First-principles data

With r²SCAN+rVV10, we obtain for monoclinic C5H12CdCl3N (Cc, #9) a density-of-states mass of conduction electrons of 0.96 m0, a Nc at 300 K of 2.4e+19 per cm³, an energy separation between the two lowest conduction bands of 0.45 eV, a mh of 2.6 m0, a density of states effective mass of holes of 4.4 m0 and an effective density of states in the valence band at 300 K of 2.3e+20 per cm³.
With r²SCAN+rVV10, we obtain for monoclinic CeGaTe2 (P21/m, #11) a density-of-states mass of conduction electrons of 4.8 m0, a Nc at 300 K of 2.7e+20 per cm³, an E(next same-spin CB) − E(lowest CB) of 0.01 eV, a mh of 20 m0, a density of states effective mass of holes of 11 m0 and an effective density of states in the valence band at 300 K of 9.3e+20 per cm³.
Calculations on monoclinic FrRbSnO3 (C2/c, #15) with DFT (r2SCAN) yield a density-of-states mass of conduction electrons of 0.36 m0, a Nc at 300 K of 5.4e+18 per cm³, an energy separation between the two lowest conduction bands of 2.72 eV, a mh of 2.2 m0, a density of states effective mass of holes of 7.5 m0 and an effective density of states in the valence band at 300 K of 5.2e+20 per cm³.
Calculations on monoclinic Cu2CdSnTe3Se (Cm, #8) with r²SCAN+rVV10 yield a density-of-states mass of conduction electrons of 0.20 m0, a Nc at 300 K of 2.3e+18 per cm³, an energy separation between the two lowest conduction bands of 1.61 eV, a mh of 0.56 m0, a density of states effective mass of holes of 0.92 m0 and an effective density of states in the valence band at 300 K of 2.2e+19 per cm³.
Calculations on hexagonal BaAgP (P-6m2, #187) with r²SCAN+rVV10 yield a density-of-states mass of conduction electrons of 5.9 m0, a Nc at 300 K of 3.6e+20 per cm³, an energy separation between the two lowest conduction bands of 0.47 eV, a mh of 0.25 m0, a density of states effective mass of holes of 0.51 m0 and an effective density of states in the valence band at 300 K of 9.1e+18 per cm³.
With DFT (r2SCAN), we obtain for orthorhombic InNbO4 (Pnc2, #30) a density-of-states mass of conduction electrons of 9.9 m0, a Nc at 300 K of 7.8e+20 per cm³, an energy separation between the two lowest conduction bands of 0.02 eV, a mh of 2.2 m0, a density of states effective mass of holes of 4.9 m0 and an effective density of states in the valence band at 300 K of 2.7e+20 per cm³.
With r²SCAN+rVV10, we obtain for orthorhombic Pb2NpS4 (Pbam, #55) a density-of-states mass of conduction electrons of 5.1 m0, a Nc at 300 K of 2.9e+20 per cm³, an E(next same-spin CB) − E(lowest CB) of 0.00 eV, a ΔE from CBM to opposite-spin CBM of 0.65 eV, a mh of 0.51 m0 and a density of states effective mass of holes of 0.54 m0.
Calculations on Cs3NaHg2F8 (P-3m1) with DFT (r2SCAN) yield a density-of-states mass of conduction electrons of 0.74 m0, a Nc at 300 K of 1.6e+19 per cm³, an energy separation between the two lowest conduction bands of 1.07 eV, a mh of 11 m0, a density of states effective mass of holes of 14 m0 and an effective density of states in the valence band at 300 K of 1.4e+21 per cm³.
Calculations on Rb2NaScBr6 (Fm-3m) with r²SCAN+rVV10 yield a density-of-states mass of conduction electrons of 12 m0, a Nc at 300 K of 1e+21 per cm³, an energy separation between the two lowest conduction bands of 0.00 eV, a mh of 1.7 m0, a density of states effective mass of holes of 6.5 m0 and an effective density of states in the valence band at 300 K of 4.2e+20 per cm³.
With r²SCAN+rVV10, we obtain for monoclinic Sr3ScBi3 (C2/m, #12) a density-of-states mass of conduction electrons of 1.2 m0, a Nc at 300 K of 3.3e+19 per cm³, an energy separation between the two lowest conduction bands of 0.35 eV, a mh of 0.61 m0, a density of states effective mass of holes of 0.66 m0 and an effective density of states in the valence band at 300 K of 1.3e+19 per cm³.
Calculations on monoclinic Li2BiNpTe4 (P2/m, #10) with r²SCAN+rVV10 yield a density-of-states mass of conduction electrons of 0.43 m0, a Nc at 300 K of 7e+18 per cm³, an E(next same-spin CB) − E(lowest CB) of 0.10 eV, a mh of 2.4 m0, a density of states effective mass of holes of 3.8 m0 and an effective density of states in the valence band at 300 K of 1.8e+20 per cm³.
With DFT (r2SCAN), we obtain for trigonal SrRuTaO6 (P312, #149) a density-of-states mass of conduction electrons of 9.4 m0, a Nc at 300 K of 7.2e+20 per cm³, an E(next same-spin CB) − E(lowest CB) of 0.03 eV, a mh of 9.4 m0, a density of states effective mass of holes of 9.5 m0 and an effective density of states in the valence band at 300 K of 7.4e+20 per cm³.
With DFT (r2SCAN), we obtain for rhombohedral AgCu3O2 (R-3m, #166) a density-of-states mass of conduction electrons of 3.2 m0, a Nc at 300 K of 1.4e+20 per cm³, an energy separation between the two lowest conduction bands of 1.03 eV, a mh of 1.0 m0, a density of states effective mass of holes of 2.2 m0 and an effective density of states in the valence band at 300 K of 8.1e+19 per cm³.
With r²SCAN+U, we obtain for monoclinic AgCrF5 (C2/m, #12) a density-of-states mass of conduction electrons of 4.5 m0, a Nc at 300 K of 2.4e+20 per cm³, an E(next same-spin CB) − E(lowest CB) of 2.78 eV, a mh of 9.6 m0, a density of states effective mass of holes of 14 m0 and an effective density of states in the valence band at 300 K of 1.3e+21 per cm³.
Calculations on orthorhombic MgSn2O3 (Pnma, #62) with DFT (r2SCAN) yield a density-of-states mass of conduction electrons of 0.67 m0, a Nc at 300 K of 1.4e+19 per cm³, an energy separation between the two lowest conduction bands of 0.00 eV, a mh of 0.66 m0, a density of states effective mass of holes of 1.3 m0 and an effective density of states in the valence band at 300 K of 3.6e+19 per cm³.
With DFT (r2SCAN), we obtain for cubic Ba2MgMoO6 (Fm-3m, #225) a density-of-states mass of conduction electrons of 2.8 m0, a Nc at 300 K of 1.2e+20 per cm³, an energy separation between the two lowest conduction bands of 0.73 eV, a mh of 2.2 m0, a density of states effective mass of holes of 7.5 m0 and an effective density of states in the valence band at 300 K of 5.2e+20 per cm³.
With r²SCAN+rVV10, we obtain for tetragonal LiTlS (P4/nmm, #129) a density-of-states mass of conduction electrons of 0.78 m0, a Nc at 300 K of 1.7e+19 per cm³, an energy separation between the two lowest conduction bands of 0.78 eV, a mh of 0.79 m0, a density of states effective mass of holes of 1.1 m0 and an effective density of states in the valence band at 300 K of 2.9e+19 per cm³.
Calculations on GeTe (Pmmn) with r²SCAN+rVV10 yield a density-of-states mass of conduction electrons of 0.66 m0, a Nc at 300 K of 1.3e+19 per cm³, an energy separation between the two lowest conduction bands of 0.00 eV, a mh of 0.063 m0, a density of states effective mass of holes of 0.14 m0 and an effective density of states in the valence band at 300 K of 1.3e+18 per cm³. As measured, GeTe (R3m) has a hole mass of 0.3 m_e (2e+20 carriers per cm³, density-of-states).
Calculations on monoclinic Ba2GeTe2S2 (P21/m, #11) with r²SCAN+rVV10 yield a density-of-states mass of conduction electrons of 0.72 m0, a Nc at 300 K of 1.5e+19 per cm³, an energy separation between the two lowest conduction bands of 0.37 eV, a mh of 0.63 m0, a density of states effective mass of holes of 0.74 m0 and an effective density of states in the valence band at 300 K of 1.6e+19 per cm³.
With DFT (r2SCAN), we obtain for rhombohedral NaPb2PuO6 (R3, #146) a density-of-states mass of conduction electrons of 16 m0, a Nc at 300 K of 1.7e+21 per cm³, an E(next same-spin CB) − E(lowest CB) of 0.00 eV, a ΔE from CBM to opposite-spin CBM of 0.17 eV, a mh of 1.2 m0 and a density of states effective mass of holes of 2.1 m0.
With r²SCAN+U, we obtain for monoclinic VSF3 (P21/c, #14) a density-of-states mass of conduction electrons of 14 m0, a Nc at 300 K of 1.3e+21 per cm³, an E(next same-spin CB) − E(lowest CB) of 0.00 eV, a mh of 39 m0, a density of states effective mass of holes of 28 m0 and an effective density of states in the valence band at 300 K of 3.7e+21 per cm³.
Calculations on monoclinic C6H7BrO4 (P21, #4) with r²SCAN+rVV10 yield a density-of-states mass of conduction electrons of 16 m0, a Nc at 300 K of 1.6e+21 per cm³, an energy separation between the two lowest conduction bands of 0.00 eV, a mh of 6.3 m0, a density of states effective mass of holes of 8.2 m0 and an effective density of states in the valence band at 300 K of 5.9e+20 per cm³.
With DFT (r2SCAN), we obtain for rhombohedral Li3SrCrN3 (R-3, #148) a density-of-states mass of conduction electrons of 6.1 m0, a Nc at 300 K of 3.8e+20 per cm³, an E(next same-spin CB) − E(lowest CB) of 0.05 eV, a mh of 2.9 m0, a density of states effective mass of holes of 3.5 m0 and an effective density of states in the valence band at 300 K of 1.6e+20 per cm³.
With r²SCAN+rVV10, we obtain for trigonal CsBaLaCl6 (P-31c, #163) a density-of-states mass of conduction electrons of 36 m0, a Nc at 300 K of 5.4e+21 per cm³, an energy separation between the two lowest conduction bands of 0.00 eV, a mh of 12 m0, a density of states effective mass of holes of 20 m0 and an effective density of states in the valence band at 300 K of 2.2e+21 per cm³.